Calculated properties

[DD-PBE0 on HSE06 geometries] diamond cubic Si [Fd-3m], indium on a lattice site complexed with the carbon interstitial, q = 0, S = 1/2, approximate Cs symmetry (remark: sensitive to the k-mesh): net spin on all the C atoms = 0.47 electrons, net spin on all the In atoms = 0.00 electrons, net spin on all the Si atoms = 0.53 electrons
[HSE06] monoclinic HfO2 of space group P21/c doped with V at a 6.25% cation-site fraction and N at a 3.12% anion-site fraction, fully relaxed, single Hf30V2O62N2 SQS (remark: not checked against measurements): mean optical permittivity = 4.41
[HSE06 at r2SCAN's lattice] zinc-blende Si0.5Ge0.5, phosphorus at the germanium position complexed with the hydrogen interstitial, ordered alloy, q = 0, C3v: bond length H-Si (at the defect, 64-site cell, one k-point) = 1.545 Å, mean distance from P to 3 Si neighbours (for the defect's P, 64-site cell, one k-point) = 2.313 Å
[PBE0-D3(BJ)] gas-phase reaction NbH(NMe2)4 → Nb(NMe2)3 + HNMe2 (remark: not checked against measurements): reaction enthalpy at 298 K = 157.7 kJ/mol, reaction entropy at 298 K and 1 bar = 195 J/(mol K)
[harmonic transition-state theory on optB88-vdW//rev-vdW-DF2] bond scission in SiI2N(C(CH3)(NCH(CH3)2))(CH(CH3)2)* giving iPr-amd* + SiI2* on NiSi(111) with mixed Ni/Si termination, iPr-amd: N,N'-diisopropylacetamidinate (remark: the same calculation in rev-vdW-DF2 missed its lab check on barriers; the surface itself rearranges; a bond is so stretched that an adsorbate may be little more than its pieces; close to its periodic image, so may depend on the cell's size; further bonds break past the saddle): log10 of the backward rate constant in s⁻¹ (300 °C, per site at unit coverages) = 0.3
[PBE0-D3(BJ)/SMD//B3LYP-D4] Si-H bond cleavage in Si(GeH3)(SiH3)2-H (SiGe cluster model) by aqueous OH⁻, 1 M etchant, 3 more waters treated explicitly, associative channel (remark: this method missed its lab check; the change with temperature is unreliable): log10 of the Eyring rate per bond in s⁻¹ (80 °C, 1 mol/L of etchant) = -0.5
[LDA] orthorhombic antipolar Hf0.5Zr0.5O2 (space group No. 61, Pbca) containing ytterbium on 12.5% of its cation sites and charge-balancing oxygen vacancies on 3.12% of its O sites, fully relaxed, single Hf14Zr14Yb4O62 SQS (remark: not checked against measurements; 4f levels left out): theoretical band gap (counting any defect levels) = 3.7 eV
[ωB97M-V//ωB97X-D3(BJ)] dissociative ionization of gaseous SbCl2Br into SbCl2 + Br⁺ + 2 e⁻ by electron impact (remark: not checked against measurements): thermochemical threshold energy at 0 K = 14.40 eV
[rev-vdW-DF2//r2SCAN+rVV10] clean molybdenum (110) surface, reaction SiMe3(NEt2) → SiMe3* + NEt2* (SiMe3(NEt2) = (diethylamino)trimethylsilane), 1.12 nm² supercell (remark: not checked against measurements): reaction energy (from the separated reactants to the adsorbed products) = -2.26 eV
[scalar-relativistic MP2] Ar + Zn system (two neutral atoms in free space), lowest state found, E(AB) − E(A) − E(B) (remark: not checked against measurements): interaction energy (0.2 Å apart) = 10137.2 eV, interaction energy (0.25 Å apart) = 6267.5 eV, interaction energy (0.3 Å apart) = 4033.3 eV, interaction energy (0.35 Å apart) = 2720.5 eV, interaction energy (0.4 Å apart) = 1921.3 eV, interaction energy (0.45 Å apart) = 1407.7 eV
[HSE06 on r2SCAN+rVV10 geometries] orthorhombic antipolar ZrO2 (space group No. 61, Pbca) containing barium on 3.12% of its cation sites and charge-balancing oxygen vacancies on 1.56% of its O sites, epitaxially strained to the (001) plane of the polar phase at -2% biaxial strain, in its own lowest-energy orientation, single Zr31BaO63 SQS (remark: not checked against measurements): theoretical band gap (counting any defect levels) = 5.3 eV
[TASK on r2SCAN+rVV10 geometries] PbTiO3(001) thin-film capacitor (polar tetragonal P4mm phase) with TiN(001) electrodes at zero bias (short circuit), 17 cation planes thick, ending in TiO2, rock-salt TiN strained to fit the film, abrupt single-domain model (remark: the same calculation in HSE06 missed its lab check; the electrode is strained by up to 8.1%; sensitive to the k-mesh; carriers spilled into the film in r2SCAN+rVV10, so barriers and fields reflect a pinned band edge, not the interface): electron barrier (interface that the polarization points away from) = -0.01 eV, electron barrier (interface that the polarization points toward) = -0.37 eV, hole barrier (interface that the polarization points away from) = 2.46 eV, hole barrier (interface that the polarization points toward) = 2.82 eV
[r2SCAN] SnS-type monolayer SnS, fixed-cell homogeneous polarization reversal path at a biaxial strain of -2% (remark: not checked against measurements): switching barrier = 123.29 meV per 4-atom cell
[r2SCAN+rVV10//rev-vdW-DF2] HF adsorbed on Al/Ir-terminated IrAl(110) (remark: the same calculation in rev-vdW-DF2 missed its lab check): adsorption energy (negative if bound) = -0.31 eV
[r2SCAN + Boltzmann transport with a constant mean free path] LaNiP [P6_3/mmc], structure optimized with r2SCAN (remark: not checked against measurements): transverse orbital magnetoresistance Δρ/ρ (averaged over three axes, with field times mean free path at 100 T nm) = 1.4 %, transverse orbital magnetoresistance Δρ/ρ (averaged over three axes, with field times mean free path at 1000 T nm) = 47 %, longitudinal orbital magnetoresistance Δρ/ρ (averaged over three axes, with field times mean free path at 100 T nm) = 0.21 %, longitudinal orbital magnetoresistance Δρ/ρ (averaged over three axes, with field times mean free path at 1000 T nm) = 3.0 %
[scalar-relativistic ωB97M-V] an isolated pair of neutral S and Rh atoms, lowest electronic state found, relative to the separate atoms (remark: not checked against measurements): interaction energy (0.25 Å apart) = 7774.5 eV, interaction energy (0.3 Å apart) = 5142.6 eV, interaction energy (0.35 Å apart) = 3579.4 eV, interaction energy (0.4 Å apart) = 2506.9 eV, interaction energy (0.45 Å apart) = 1790.1 eV, interaction energy (0.5 Å apart) = 1312.9 eV
[PBEsol] single Al vacancy at the Al-terminated P21/m-AuAl(001) surface, lowest-energy termination of the ideal cut, indices refer to the β = 92° cell (remark: the same calculation in r2SCAN missed its lab check on pure metals' adatoms; its lowest form is 2 × Al vacancy plus Al on Au's site plus Au on Al's site plus Al adatom; a lower form of the defect may exist; may depend on the cell's size; this ideal face wouldn't be stable in equilibrium): migration barrier (along [010]) = 0.47 eV, migration barrier counted from the lowest metastable state on its path (along [010]) = 0.27 eV
[r2SCAN] a-InGaZnO4, Ga atom (neighbours O at 1.85, 1.85 and 1.87 Å; H at 1.61 Å; nearest metal Zn at 2.93 Å; 1.61 Å from the defect) at an O vacancy holding one H (charge -1; as H on metal; the missing O was bonded to 1 Ga and 2 Zn; nearest metals Ga at 1.7 Å, Zn at 1.9 Å, Zn at 2.1 Å, Ga at 3.2 Å and Ga at 3.6 Å) (remark: such values missed their lab check; a learned potential made the glass; it may ionize in a larger cell; metals trap two of the electrons, and in HSE06 such forms are almost never as stable as charge +1): quadrupole coupling C_Q of ⁷¹Ga = -8.5 MHz, field-gradient asymmetry η = 0.58
[rev-vdW-DF2] Ru(Me-amd)(CO) adsorbed on Ru(0001) precovered with 9.8 O per nm², 1.02 nm² cell, Me-amd: N,N'-dimethylacetamidinate: net Bader charge on the adsorbate = 0.81 e, work function change on adsorption = -1.73 eV, highest harmonic wavenumber of the adsorbate = 3054 cm-1
[ωB97M-V//ωB97X-D3(BJ)] gaseous GaH(NMe3), name: hydrido(trimethylamine)gallium: Ga 4p share of the orbital emptied by vertical ionization = 38 %, Ga 4s share of the orbital emptied by vertical ionization = 29 %, H 1s share of the orbital emptied by vertical ionization = 25 %, share of the orbital emptied by vertical ionization that lies outside the free atoms' occupied shells = 4 %, root-mean-square radius of the orbital emptied by vertical ionization = 1.9 Å
[B2GP-PLYP-D3(BJ)//ωB97X-D3(BJ)] the gas-phase dissociative ionization e⁻ + V(iPr)Cl3 → VCl3 + iPr⁺ + 2 e⁻ (remark: not checked against measurements; spin-contaminated): thermochemical threshold energy at 0 K = 8.87 eV
[LDA] rutile TiO2, (110) film strained 50% of the way to the lattice of WO2, space group Imma (remark: not checked against measurements): strain energy relative to the stress-free cell = 51.7 meV per formula unit, mean in-plane stress (positive if tensile) = -1.3 GPa, strain imposed on the film's plane through the basal lattice constant (positive if tensile) = 3.38 %, strain imposed on the film's plane through lattice constant c (positive if tensile) = -2.81 %
[r2SCAN ΔSCF on r2SCAN+rVV10 geometries] bare GaAs(110), surface As atom (bonded to 3 Ga, and to Mo of the adsorbate; 0.3 Å below the adsorbate-free surface's top heavy atom) beside the adsorbed product of the step MoO2Cl2 → MoO2Cl* + Cl*, coverage 0.74 per nm² (remark: its lab check passed, but had no case like this; its calibration, in a metal, may not carry over; the product may have lower forms): core-level As 3d5/2 binding energy (from the vacuum level of the adsorbate-free surface, calibrated to one measured line) = 46.21 eV
[PBE0-D3(BJ)//ωB97X-D3(BJ)] electron-impact ion-pair formation from gas-phase GaI3 giving GaI2⁺ and I⁻ (remark: not checked against measurements): thermochemical threshold energy at 0 K = 7.23 eV